LaSc2MgPd4 [R-3m] by r2SCAN -> CIE 1976 lightness 74, color coordinate a* 8, CIE b* 4, colour coordinate C* (CIELAB) 9
Ag₃Cl₂F₃ [Cm] by r2SCAN -> g(E_F) 0.40 per eV per atom
CsFe(HPO₄)F₂ [C222₁] by r2SCAN+U -> bulk-to-shear modulus ratio 1.87, speed of sound (longitudinal) 4.77 km/s, transverse sound velocity 2.66 km/s, Debye-averaged speed of sound 2.97 km/s, Debye temperature T_D 364 K, κ_L,min 0.95 W m-1 K-1
Cu₄Te₂SeS [I4̄2m] by r2SCAN -> total DOS at the Fermi energy calculated with SOC 0.63 per eV per atom